Calculated properties

DFT-HSE06 predicts that the (11-20) face of hexagonal GaAgV4C2 [P-6m2, #187] (slab thickness = 7.2 Å) (remark: doubtful: it includes the strain energy of another functional's geometry) has a surface energy of 2.69 J/m2.
MEAM (force field) gives the (110) face of tetragonal Cu4Pd5 [I4/mmm, #139] (slab thickness = 5.7 Å) a surface energy of 1.62 J/m2.
DFT-r2SCAN predicts that the (110) face of tetragonal Cu2PdY3 [P4/mmm, #123] (slab thickness = 9.7 Å) has a surface energy of 1.13 J/m2.
DFT-PBEsol predicts that the (100) face of orthorhombic Al2Co3B2 [Cmmm, #65] (slab thickness = 5.8 Å) (remark: doubtful: the cells may differ in a second way, such as a distortion that only some of them made, so their differences needn't come from the stated change) has a surface energy of 2.96 J/m2.
DFT-HSE06 predicts that the (101) face of tetragonal InRh3Mg2 [P4/mmm, #123] (slab thickness = 11.9 Å) (remark: doubtful: it includes the strain energy of another functional's geometry) has a surface energy of 1.83 J/m2.
r2SCAN+rVV10 gives the (100) face of orthorhombic nickel diselenide (slab thickness = 4.8 Å) a surface energy of 0.98 J/m2.
PET-OMat-S (machine-learned potential) predicts that the (110) face of tetragonal Ni3Pd2PtFe4 [P4mm, #99] (slab thickness = 7.4 Å) has a surface energy of 2.00 J/m2.
DFT (LDA) gives the (110) face of tetragonal V2Ti2HfN5 [I4/mmm, #139] (slab thickness = 6.3 Å) (remark: doubtful: it includes the strain energy of another functional's geometry) a surface energy of 1.73 J/m2.
DFT-r2SCAN predicts that the (110) face of monoclinic Ba4SbBr5 [C2/m, #12] (slab thickness = 9.5 Å) has a surface energy of 0.26 J/m2.
PET-OMat-S (machine-learned potential) predicts that the (100) face of monoclinic Pd6PtMo2 [C2/m, #12] (slab thickness = 11.0 Å) has a surface energy of 1.70 J/m2.
DFT-PBEsol predicts that the (110) face of cubic InNiPtHf [F-43m, #216] (slab thickness = 11.3 Å) has a surface energy of 1.56 J/m2.
DFT-HSE06 gives the (100) face of tetragonal FeCuCa2O3S [P4/nmm, #129] (slab thickness = 3.7 Å) (remark: doubtful: it includes the strain energy of another functional's geometry) a surface energy of 0.68 J/m2.
SevenNet-0 (machine-learned potential) gives the (100) face of orthorhombic PtCoFe [Imm2, #44] (slab thickness = 6.6 Å) a surface energy of 2.04 J/m2.
DFT-r2SCAN predicts that the (001) surface of tetragonal YNbO4 [I41/a] (5.4 Å film) has a surface energy of 0.97 J/m2.
DFT-HSE06 predicts that the (001) face of triclinic SnNi8As2 [P-1, #2] (slab thickness = 6.0 Å) (remark: doubtful: it includes the strain energy of another functional's geometry) has a surface energy of 1.64 J/m2.
DFT-HSE06 gives the (001) face of cubic PtEuGe [P213, #198] (slab thickness = 6.5 Å) (remark: doubtful: it includes the strain energy of another functional's geometry) a surface energy of 1.12 J/m2.
DFT-r2SCAN predicts that the (10-10) face of hexagonal WB4 (tungsten tetraboride) [P63/mmc, #194] (slab thickness = 7.6 Å) has a surface energy of 2.96 J/m2.
PET-OMat-S+D3(BJ) (machine-learned potential) predicts that the (110) face of chalcopyrite Ga0.5Al0.5As (slab thickness = 14.0 Å) has a surface energy of 0.89 J/m2.
DFT-HSE06 gives the (100) surface of Ag2Cu7 [C2/m] (20.8 Å film) (remark: doubtful: it includes the strain energy of another functional's geometry) a surface energy of 1.16 J/m2.
DFT-HSE06 gives the (100) face of orthorhombic Zn2CuPd6 [Fmmm, #69] (slab thickness = 8.0 Å) (remark: doubtful: it includes the strain energy of another functional's geometry) a surface energy of 1.44 J/m2.
WC predicts that the (001) face of B-ditantalum pentoxide (slab thickness = 8.0 Å) (remark: doubtful: it includes the strain energy of another functional's geometry) has a surface energy of 1.59 J/m2.
DFT-PBEsol gives the (110) surface of HfZrMoZn [P4mm] (4.8 Å film) a surface energy of 1.96 J/m2.
DFT-HSE06 predicts that the (101) surface of Sc3Cu2 [P4/mmm] (12.6 Å film) (remark: doubtful: it includes the strain energy of another functional's geometry) has a surface energy of 1.47 J/m2.
In experiments on Au (Fm-3m), the mean surface energy is 1.4 J/m² (solid-vapor). DFT-r2SCAN predicts that the (311) surface of Au [Im-3m] (6.4 Å film) has a surface energy of 0.93 J/m2.